DFT results

Compound & Space group & System & Method & Remark & Result \\
\hline
gas-phase dissociative ionization e⁻ + HfCpMe → HfMe + Cp⁺ + 2 e⁻ & - & - & CCSD(T)//ωB97X-D3(BJ) & not checked against measurements & thermodynamic threshold (T = 0 K) 12.74 eV \\
pair of bare Ru(0001) and, as its reference, amorphous SiO$_2$ with 4.1 OH/nm² & - & initial uptake of tetrakis(dimethylamido)titanium with no inhibitor, at 10 Pa precursor & transition-state theory on r2SCAN+rVV10 (no better than guessing on published processes) & this method missed its lab check on sticking probabilities; first steps on ideal surfaces, not a film's selectivity; one patch of a glass that a learned potential made; the slab has a lower form; this approach missed its lab check on selectivity; uptake on Ru(0001) may be too high; uptake on SiO2 may be too high & decadic logarithm of the uptake rate ratio r(Ru(0001))/r(SiO$_2$) at 150 °C 0.0; decadic logarithm of the uptake rate ratio r(Ru(0001))/r(SiO$_2$) at 250 °C 0.0; decadic logarithm of the uptake rate ratio r(Ru(0001))/r(SiO$_2$) at 350 °C 0.6 \\
monoclinic hafnium oxide & P2$_1$/c & $\mathrm{H_{i}}$–$\mathrm{N_{i}}$ complex, total magnetization (μB): 1 for q = +1, 0 for q = 0, metastable minimum for q = 0 & DD-r2SCAN & one charge is never the lowest (negative U); the host also self-traps holes; from an extrapolated curve; such barriers missed their lab check, and real ones can be far lower & classical barrier to hole trapping by the defect in charge state 0, from configuration-coordinate curves 0.31 eV \\
amorphous phase of In-Ga-Zn-O with 1:3:2 cation stoichiometry & - & O atom (bonded to 1 In and 3 Zn; 3.98 Å from the defect) at an O vacancy holding one H (charge -1; as H on metal; the missing O was bonded to 1 In and 3 Ga; nearest metals Ga at 1.8 Å, Ga at 2.2 Å, In at 2.2 Å, Ga at 2.4 Å and Ga at 3.0 Å) & LAK on r2SCAN geometries & such values missed their lab check; a learned potential made the glass; metals trap two of the electrons, and in HSE06 such forms are almost never as stable as charge +1; includes a lasting rearrangement of the glass & NQCC C_Q for ¹⁷O 1.83 MHz \\
clean W(110) surface & - & reaction [C2H3O2]* + Mo(PhEt)2 → [C2H3O2]Mo(PhEt)* + PhEt (Mo(PhEt)2 = bis(ethylbenzene)molybdenum) at a full inhibitor layer of acetic acid (bound by AcOH → C2H3O2* + ½ H2; 7.4 per nm²), less one molecule per cell,, 1.48 nm² supercell & r2SCAN+rVV10 & not checked against measurements & reaction energy to the fully separated products, referenced to the separated reactants 2.20 eV \\
amorphous Ga2O3 & - & Ga atom (bonded to 4 O; 3.51 Å from the defect) at an O vacancy holding two H (charge +2; as one H on metal and a hydroxyl; the missing O was bonded to 3 Ga; nearest metals Ga at 1.8 Å, Ga at 1.8 Å, Ga at 2.6 Å, Ga at 3.1 Å and Ga at 3.5 Å) & r2SCAN & not checked against measurements; a learned potential made the glass; without the cell's charged background, about 0.2 eV higher per unit of positive charge; with the core hole its sign may differ & Ga 1s XPS binding energy shift (initial-state approximation) referenced to the mean of all Ga sites in the defect-free film 0.34 eV; change in the atom's initial-state Ga 1s binding energy on introducing the defect 0.02 eV \\
ring-C6 adsorbed on Ir(211) & - & ring-C6: a ring of bare carbon atoms & r2SCAN+rVV10//rev-vdW-DF2 & the same calculation in rev-vdW-DF2 missed its lab check & formation energy ΔE$_f$ with respect to gaseous CH$_4$ and H$_2$ 11.42 eV \\
amorphous In$_2$O$_3$ & - & O atom (neighbours In at 2.04 Å (which has 4 O), In at 2.08 Å (6 O), In at 2.15 Å (5 O); 2.31 Å from the defect) at an O vacancy (charge 0; the missing O was bonded to 4 In; nearest metals In at 1.8 Å, In at 2.0 Å, In at 2.6 Å, In at 3.0 Å and In at 3.7 Å) & r2SCAN with half a core hole & such values missed their lab check; a learned potential made the glass; it may ionize in a larger cell & oxygen K-edge absorption threshold shift ΔE relative to the same atom in the absence of the defect -0.60 eV; O K-edge XANES centroid shift (same atom, with defect minus without) -0.55 eV \\
wurtzite Al$_{0.67}$Sc$_{0.33}$N with 8.33% La on the cation sublattice & - & (0001)-oriented film at -2% biaxial strain, single Al$_{28}$Sc$_{16}$La$_4$N$_{48}$ special quasirandom structure, monodomain & r2SCAN & not checked against measurements & elastic stiffness C$_{11}$ 266 GPa; elastic stiffness C$_{12}$ 146 GPa; elastic stiffness C$_{13}$ 119 GPa; elastic stiffness C$_{33}$ 243 GPa; elastic stiffness C$_{44}$ 69 GPa \\
antipolar Pbca HfO$_2$ co-doped with 6.25% La and 3.12% Ce on the cation sublattice and charge-compensated by 1.56% vacancies on the O sublattice & - & no applied stress, one SQS realization with cell contents Hf$_{29}$La$_2$CeO$_{63}$ & r2SCAN+rVV10 & not checked against measurements & relative energy with respect to the ferroelectric Pca2_1 phase -10.4 meV per formula unit \\
missing O atom with N added, near the boundary of amorphous HfO$_2$ on amorphous In$_3$GaZn$_2$O$_8$ & - & 0.5 Å deep in a-In$_3$GaZn$_2$O$_8$, measured from interface 2 & r2SCAN & one site in one model; shallow levels aren't counted; includes a wider rearrangement of the stack & thermodynamically stable charge state with E$_F$ at the valence band maximum of amorphous In$_3$GaZn$_2$O$_8$ 3 e; q at E$_F$ = E$_{CBM}$ of amorphous In$_3$GaZn$_2$O$_8$ 1 e \\
MoOCl$_4$* → MoOCl$_3$* + Cl* on Mo(110) precovered with 7.1 CH$_3$/nm² & - & surface cell area 1.12 nm² & RPBE//rev-vdW-DF2 & the barrier may be too high, as the path starts above the reactants' lowest state; the layer rearranges into a higher form than its reference, and a lower one may exist & TS energy vs. gas-phase reactant 0.96 eV \\